DFT results

C2H4N4 (Cc, no. 9); PBEsol+D3 (remark: doubtful: it includes the strain energy of another functional's geometry); E_form -0.1 eV per atom